Simulation summary

PBEsol ΔSCF on r2SCAN geometries run on wurtzite AlN (P6_3mc, No. 186), B–Si complex (B_Al–Si_Al), charge +1, atom: B with 3 N at 1.55 Å, part of the defect (remark: such values missed their lab check, which had only other elements) finished: B 1s core-level binding energy shift relative to substitutional B on the Al site in charge state 0 = 0.55 eV
HSE06 ΔSCF on r2SCAN+rVV10 geometries run on pristine monoclinic HfO2(-111), B atom (in B2H6; bonded to 4 H, and to Hf of the surface) of reacted B2H6 (rearranged), adsorption density 0.76 nm⁻² (remark: not checked against measurements; other products may be lower) finished: ΔE_B(B 1s) relative to B coordinated by 4 H and one B in B2H6 gas = -3.17 eV
PBEsol ΔSCF on r2SCAN geometries run on c-BN, H–H complex (H_i–H_i), charge 0, atom: B with 4 N at 1.54 to 1.61 Å, 1.6 Å from the defect (remark: such values missed their lab check, which had only other elements) finished: B 1s core-level shift relative to the perfect crystal = 0.25 eV
PBEsol ΔSCF on r2SCAN geometries run on Si2N2O (Cmc21), B on Si's site next to a vacancy of O, charge +1, atom: B with 3 N at 1.47 to 1.48 Å, part of the defect (remark: such values missed their lab check, which had only other elements) finished: B 1s core-level binding energy shift relative to substitutional B on the Si site in charge state -1 = 0.68 eV
r2SCAN ΔSCF on r2SCAN+rVV10 geometries run on bare (100)-oriented silicon surface with asymmetric dimers in a primitive (2×2) pattern, B atom (in BF2; bonded to 2 F, and to Si of the surface) of reacted BF3 (split into BF2 (on Si) and F (on Si)), adsorption density 0.85 nm⁻² (remark: not checked against measurements; other products may be lower; less sure, as electrons probably drifted into a level that the hole pulls down) finished: B 1s CLS relative to B coordinated to 3 F in an isolated BF3 molecule = -5.52 eV, B 1s final-state shift (screening part only) vs. B bonded to 3 F in BF3(g) = -4.15 eV
HSE06 ΔSCF on r2SCAN+rVV10 geometries run on dried amorphous SiO2 surface with strained, exposed Si and a free OH density of 1.4 nm⁻², B atom (in BF2; bonded to 2 F, and to O of the surface) of reacted BF3 (split into BF2 (on O) and F (on Si)), adsorption density 0.69 nm⁻² (remark: not checked against measurements; one small patch, and a learned potential made the glass; the surface is metastable, as it has a lower form; other products may be lower) finished: B 1s CLS relative to B coordinated to 3 F in an isolated BF3 molecule = -1.95 eV
r2SCAN ΔSCF run on 4H-SiC (P63mc), B on Si's site next to F on C's site, 4H polytype, charge +2, on the Si site with 4 C at 1.88 to 1.89 Å and the C site with 4 Si at 1.88 to 1.90 Å, atom: B with 3 C at 1.63 to 1.64 Å, part of the defect (remark: such values missed their lab check, which had only other elements) finished: B 1s core-level binding energy shift relative to substitutional B on the Si site in charge state -1 = 1.60 eV, initial-state term of ΔE_B(B 1s) (reference: B on the Si site, defect charge -1) = 1.49 eV, final-state contribution to the B 1s core-level shift relative to B on the Si site in charge state -1 = 0.11 eV
HSE06 ΔSCF on r2SCAN+rVV10 geometries run on NH2/NH-terminated β-Si3N4(0001) with 6.0 NH2 nm⁻² and 6.0 NH nm⁻², B atom (in BCl2H5HfN3; bonded to 2 N and 2 Cl) of the adsorbed product of the step Hf-N-H* + BCl3 → Hf-N-BCl2* + HCl (earlier: HfCl4 binds at N-H and loses Cl as HCl, then NH3 replaces the grafted group's Cl with NH2, releasing HCl (three times)), adsorption density 0.67 nm⁻² (remark: not checked against measurements; the product may have lower forms) finished: B 1s CLS relative to B coordinated to 3 Cl in an isolated BCl3 molecule = -5.14 eV
HSE06 ΔSCF on r2SCAN geometries run on diamond-cubic Ge, B–O complex (B_Ge–O_i), at the measured lattice, charge -1, atom: B with 1 O at 1.37 Å and 3 Ge at 2.15 to 2.17 Å, part of the defect (remark: such values missed their lab check, which had only other elements; one k-point can split like atoms by about 0.3 eV) finished: B 1s core-level binding energy shift relative to substitutional B on the Ge site in charge state -1 = 0.55 eV
HSE06 ΔSCF on r2SCAN geometries run on C (Fd-3m), B on C's site next to O on C's site, charge +1, atom: B with 3 C at 1.55 Å and 1 O at 1.69 Å, part of the defect (remark: such values missed their lab check, which had only other elements) finished: B 1s core-level binding energy shift relative to substitutional B on the C site in charge state -1 = 3.99 eV
r2SCAN ΔSCF on r2SCAN+rVV10 geometries run on bare, unpassivated (001) surface of the C54 polymorph of TiSi2, B atom (bonded to 3 Cl, and to Si of the surface) of intact adsorbed BCl3, adsorption density 0.64 nm⁻² (remark: not checked against measurements; the thin slab distorts; the surface is metastable, as it has a lower form) finished: B 1s chemical shift from boron bonded to 3 Cl in the free BCl3 molecule, vacuum-referenced by adding the adsorbate-free surface's work function = -4.69 eV, initial-state B 1s binding energy shift (vs. B bound to 3 Cl in gaseous BCl3, work function of the adsorbate-free surface added) = -1.66 eV, screening contribution to the B 1s binding energy shift with respect to B bound to 3 Cl in gaseous BCl3, with the work function of the adsorbate-free surface added = -3.03 eV
PBEsol ΔSCF on r2SCAN geometries run on zinc-blende Si0.5Ge0.5, B interstitial (B_i), an ordered alloy, charge +1, atom: B with 1 Si at 2.02 Å and 4 Ge at 2.15 to 2.34 Å, part of the defect (remark: such values missed their lab check, which had only other elements; one k-point can split like atoms by about 0.3 eV; less sure, as charge may have moved towards the hole) finished: B 1s core-level binding energy shift relative to substitutional B on the Ge site in charge state -1 = 1.55 eV